GePtS₃Se (C2/m) | DFT (PBEsol) (remark: doubtful) | static permittivity: 15.5
Au₉Nb₂Ti (P-3m1) | DFT (r2SCAN) | mean distance to the nearest neighbour: 2.916 Å | lattice constant a: 5.878 Å | mean distance from the Ti site to its 12 nearest neighbours: 2.925 Å
L12 NbZn₃ | PBEsol+DMFT | largest lasting moment of a d shell in the paramagnet: 0.143 μB | largest instantaneous moment of a d shell: 1.778 μB | mass enhancement of the quasiparticles: 1.138
LaCu4Zn2 (I4/mmm) | DFT (r2SCAN) | resistivity from phonons at 300 K (in the basal plane): 21.29 μΩ cm | resistivity from phonons at 300 K (along c): 16.50 μΩ cm | electron-phonon coupling constant λ: 0.419 | electrons' mean free path at 300 K: 6.866 nm